{"formula": "Co6NiPt5", "sg": "Immm", "xc": "DFT (r2SCAN)", "states at the Fermi level [per eV per atom]": 0.65}
{"formula": "MnPd4In", "sg": "C2/m", "xc": "DFT (r2SCAN)", "states at the Fermi level [per eV per atom]": 0.35}